{"formula": "Me3GeNMe2 at 150 °C", "xc": "B3LYP-D3(BJ) saddle energies with OrbMol vibrations in transition-state theory and a hole-coating simulation", "log10 of the exposure required to coat the hole, in Pa·s": 3.39}
{"formula": "CaScSn intermetallic", "sg": "I4/mmm", "xc": "GGA-PBE", "ΔH_f [eV per atom]": -0.60}
{"formula": "Lu3Zr4Pd8", "sg": "I4/mmm", "case": "no spin", "xc": "r²SCAN", "cell volume per atom [Å³ per atom]": 19.0}
{"formula": "CuInSe2 (dopant: Zn, doping density: 10^15/cm³, growth: 350 °C at anion share 1 and Cu share 0.9)", "xc": "VASP (PBEsol)", "decimal logarithm of the hole number density per cubic centimetre": 20.72, "acceptor ionization energy [eV]": 0.0386, "log10 of the compensating charge concentration in cm⁻³": 18.32, "solute supersaturation Δμ [eV]": -0.773}
{"formula": "(HF)2(HBr)2", "xc": "counterpoise-corrected MP2/CBS with CCSD(T) correction for pairs", "percentage of the interaction energy beyond two-body terms [%]": 36.1, "binding energy E_b of the least strongly bound monomer [kJ/mol]": 29.2}
{"formula": "CH2-bridged silicon dimer functionalized with HO (left) and PH2 (right)", "xc": "r2SCAN ΔSCF with a full core hole", "Si(2p) core-electron binding energy shift at the right atom [eV]": 0.66}
{"formula": "Ca5Pd2Sn intermetallic", "sg": "I4/mcm", "xc": "r²SCAN", "ΔH_f [eV per atom]": -0.67}
{"formula": "Si: silicon with 1 Al and 1 F added, in charge state +1, structure 43488e", "xc": "Our DFT code (PBEsol)", "ΔE vs. initial structure [eV]": -0.18}